Crystal; System; Theory; Remark; Result
Ge–Ge bond cleavage by water in the Ge cluster model Ge(OH)₂F-GeH₃ in the aqueous phase; associative mechanism, in pure water, 3 extra water molecules treated explicitly; ωB97M-V/SMD//B3LYP-D4; this method missed its lab check; "Gibbs energy of the reactant complex relative to the separated reactants (25 °C) 18.0 kJ/mol; Gibbs energy of the first transition state relative to the separated reactants (Ge-O forms and 2 H transfers, 25 °C) 63.9 kJ/mol; Gibbs energy of the first intermediate relative to the separated reactants (adduct, 25 °C) 58.7 kJ/mol; Gibbs energy of the second transition state relative to the separated reactants (Ge-Ge breaks, 25 °C) 163.6 kJ/mol; Gibbs energy of the second intermediate relative to the separated reactants (with the bond broken and a new group on the center, 25 °C) 159.0 kJ/mol"
breaking of the Si-Ge bond in a cluster model of SiGe, Si(GeH₃)(OH)₂-GeH₃, on reaction with HF₂⁻ in the aqueous phase; 1 M etchant, 4 more waters treated explicitly, associative channel; ωB97M-V/SMD//B3LYP-D4; this method missed its lab check; "Gibbs energy of the reactant complex relative to the separated reactants (25 °C) 17.7 kJ/mol; Gibbs energy of the first transition state relative to the separated reactants (Si-F forms, 25 °C) 43.2 kJ/mol; Gibbs energy of the first intermediate relative to the separated reactants (adduct, 25 °C) 28.6 kJ/mol; Gibbs energy of the second transition state relative to the separated reactants (Si-Ge breaks, 25 °C) 34.7 kJ/mol; Gibbs energy of the second intermediate relative to the separated reactants (with the bond broken and a new group on the center, 25 °C) 14.4 kJ/mol; Gibbs energy of the third transition state relative to the separated reactants (2 H transfers, 25 °C) 21.6 kJ/mol"
Ge-Ge scission by OH⁻(aq) (Ge model cluster: Ge(GeH₃)(OH)F-GeH₃); 1 M etchant, 3 more waters treated explicitly, associative channel; PBE0-D3(BJ)/SMD//B3LYP-D4; this method missed its lab check; "Gibbs energy of the reactant complex relative to the separated reactants (25 °C) 0.8 kJ/mol; Gibbs energy of the first transition state relative to the separated reactants (Ge-O forms and H transfer, 25 °C) 24.0 kJ/mol; Gibbs energy of the first intermediate relative to the separated reactants (adduct, 25 °C) -4.6 kJ/mol; Gibbs energy of the second transition state relative to the separated reactants (Ge-Ge breaks, 25 °C) 53.9 kJ/mol; Gibbs energy of the second intermediate relative to the separated reactants (with the bond broken and a new group on the center, 25 °C) 48.0 kJ/mol; Gibbs energy of the third transition state relative to the separated reactants (H transfer, 25 °C) 66.0 kJ/mol"
aqueous cleavage of the Si-N bond of Si(OSi(OH)3)(OH)2-NHSiH3 (a cluster model of nitride with silica on it) by H3PO4 with H3O⁺; microsolvated by 3 additional H2O, c(preassociated etchant) = 1 mol/L, associative path; PBE0-D3(BJ)/SMD//B3LYP-D4; this method missed its lab check; "Gibbs energy of the reactant complex relative to the separated reactants (25 °C) 5.1 kJ/mol; Gibbs energy of the first transition state relative to the separated reactants (Si-O forms, 25 °C) 21.4 kJ/mol; Gibbs energy of the intermediate relative to the separated reactants (adduct, 25 °C) -4.0 kJ/mol; Gibbs energy of the second transition state relative to the separated reactants (Si-N breaks, 25 °C) 11.6 kJ/mol; Gibbs energy of the product complex relative to the separated reactants (25 °C) -54.4 kJ/mol"
neutral aqueous hydrolysis of SiF₃–OSiH₃ (a cluster mimicking SiO₂) at the Si–O bond; A-type (associative) path, +1 explicit H2O, neat water; ωB97M-V/C-PCM//B3LYP-D4; this method missed its lab check; "Gibbs energy of the reactant complex relative to the separated reactants (25 °C) 19.6 kJ/mol; Gibbs energy of the first intermediate relative to the separated reactants (adduct, 25 °C) 18.2 kJ/mol; Gibbs energy of the second transition state relative to the separated reactants (2 H transfers, 25 °C) 62.1 kJ/mol; Gibbs energy of the second intermediate relative to the separated reactants (adduct, 25 °C) 29.5 kJ/mol; Gibbs energy of the third transition state relative to the separated reactants (Si-O breaks, 25 °C) 31.4 kJ/mol; Gibbs energy of the product complex relative to the separated reactants (25 °C) 25.9 kJ/mol"
H₃PO₄ cleavage of the Ti-N bond in Ti(NH₂)₃-NHTi(NH₂)₃, a cluster model of N-rich Ti nitride, in aqueous solution; 3 additional explicit waters, etchant concentration 1 mol/L, via initial coordination of the entering group to the metal; PBE0-D3(BJ)/SMD//B3LYP-D4; "this method missed its lab check; includes the metal's uptake of water; the metal may hold too few waters; forms with a further bridge, which can be much lower, were left out"; "Gibbs energy of the reactant complex relative to the separated reactants (25 °C) -436.4 kJ/mol; Gibbs energy of the first transition state relative to the separated reactants (Ti-O forms, 25 °C) -433.7 kJ/mol; Gibbs energy of the intermediate relative to the separated reactants (with the bond whole and a new group other than water on the metal, 25 °C) -496.8 kJ/mol; Gibbs energy of the second transition state relative to the separated reactants (Ti-O forms and Ti-N breaks, 25 °C) -447.6 kJ/mol"
Si–O bond scission in Si(CH₃)(OH)₂–OSiH₃ (low-k SiCOH cluster model) by H₃PO₄ together with H₃O⁺ in water; microsolvated by 3 additional H2O, c(preassociated etchant) = 1 mol/L, associative path; LC-ωPBE-D3(BJ)/SMD//B3LYP-D4; this method missed its lab check; "Gibbs energy of the reactant complex relative to the separated reactants (25 °C) 17.7 kJ/mol; Gibbs energy of the first transition state relative to the separated reactants (Si-O forms and H transfer, 25 °C) 81.8 kJ/mol; Gibbs energy of the intermediate relative to the separated reactants (adduct, 25 °C) 75.7 kJ/mol; Gibbs energy of the second transition state relative to the separated reactants (Si-O breaks and H transfer, 25 °C) 78.3 kJ/mol; Gibbs energy of the product complex relative to the separated reactants (25 °C) 38.9 kJ/mol"
oxidation of the Si-Si linkage in Si(SiH₃)(OH)₂-SiH₃ (a molecular model of silicon) in aqueous media with H₂O₂ as the oxidant; microsolvated by 2 additional H2O, c(etchant) = 1 mol/L, oxidation in multiple steps; PBE0-D3(BJ)/SMD//B3LYP-D4; this method missed its lab check; "Gibbs energy of the reactant complex relative to the separated reactants (25 °C) 14.0 kJ/mol; Gibbs energy of the first intermediate relative to the separated reactants (adduct, 25 °C) 77.8 kJ/mol; Gibbs energy of the second intermediate relative to the separated reactants (adduct, 25 °C) 43.9 kJ/mol; Gibbs energy of the third transition state relative to the separated reactants (Si-O forms, Si-Si breaks, O-O breaks and H transfer, 25 °C) 69.5 kJ/mol; Gibbs energy of the product complex relative to the separated reactants (25 °C) -510.3 kJ/mol"
reaction SiF₃-OSn(OH)₃ + HF₂⁻ (aqueous Si–O cleavage, Sn silicate cluster model); 1 M etchant, 3 more waters treated explicitly, associative channel; PBE0-D3(BJ)/SMD//B3LYP-D4; "this method missed its lab check; includes the metal's uptake of water; the metal may hold too few waters; forms with a further bridge, which can be much lower, were left out"; "Gibbs energy of the reactant complex relative to the separated reactants (25 °C) -41.6 kJ/mol; Gibbs energy of the first transition state relative to the separated reactants (Si-F forms and 2 H transfers, 25 °C) -23.1 kJ/mol; Gibbs energy of the first intermediate relative to the separated reactants (adduct, 25 °C) -45.5 kJ/mol; Gibbs energy of the second transition state relative to the separated reactants (2 H transfers, 25 °C) -27.6 kJ/mol; Gibbs energy of the second intermediate relative to the separated reactants (adduct, 25 °C) -42.1 kJ/mol; Gibbs energy of the third transition state relative to the separated reactants (Si-O forms and H transfer, 25 °C) -20.3 kJ/mol"
oxidation of the Si–Ge bond in the SiGe cluster model Si(OH)₃-GeH₃ by H₂SO₅ in aqueous solution; 3 more explicit waters, c(etchant) = 1 mol/L, etchant preassembled, oxidation in multiple steps; ωB97M-V/SMD//B3LYP-D4; this method missed its lab check; "Gibbs energy of the reactant complex relative to the separated reactants (25 °C) 15.6 kJ/mol; Gibbs energy of the first transition state relative to the separated reactants (Si-O forms and 2 H transfers, 25 °C) 59.3 kJ/mol; Gibbs energy of the intermediate relative to the separated reactants (adduct, 25 °C) 51.0 kJ/mol; Gibbs energy of the second transition state relative to the separated reactants (Ge-O forms, Si-Ge breaks, O-O breaks and 2 H transfers, 25 °C) 84.2 kJ/mol; Gibbs energy of the product complex relative to the separated reactants (25 °C) -471.9 kJ/mol"
Ti-O bond-breaking reaction in wet etching of Ti silicate by aqueous H₃PO₄ (cluster model Ti(OSiH₃)₂(OH)-OSiH₃); 3 additional explicit waters, etchant concentration 1 mol/L, via initial coordination of the entering group to the metal; ωB97M-V/C-PCM//B3LYP-D4; "this method missed its lab check; includes the metal's uptake of water; the metal may hold too few waters; forms with a further bridge, which can be much lower, were left out"; "Gibbs energy of the reactant complex relative to the separated reactants (25 °C) -4.3 kJ/mol; Gibbs energy of the first transition state relative to the separated reactants (Ti-O forms, 25 °C) 28.6 kJ/mol; Gibbs energy of the first intermediate relative to the separated reactants (with the bond whole and a new group other than water on the metal, 25 °C) -32.2 kJ/mol; Gibbs energy of the second intermediate relative to the separated reactants (with the bond whole and a new group other than water on the metal, 25 °C) -15.2 kJ/mol; Gibbs energy of the product complex relative to the separated reactants (25 °C) -7.1 kJ/mol"
breaking of the Si-Ge bond in a cluster model of SiGe, SiH₂(OH)-GeH₃, by HF with H₃O⁺ participation in the aqueous phase; microsolvated by 3 additional H2O, c(preassociated etchant) = 1 mol/L, associative path; r²SCAN-D4/SMD//B3LYP-D4; this method missed its lab check; "Gibbs energy of the reactant complex relative to the separated reactants (25 °C) 25.4 kJ/mol; Gibbs energy of the first transition state relative to the separated reactants (Si-F forms and H transfer, 25 °C) 67.5 kJ/mol; Gibbs energy of the intermediate relative to the separated reactants (adduct, 25 °C) 65.1 kJ/mol; Gibbs energy of the second transition state relative to the separated reactants (Si-Ge breaks and 2 H transfers, 25 °C) 84.8 kJ/mol; Gibbs energy of the product complex relative to the separated reactants (25 °C) -79.0 kJ/mol"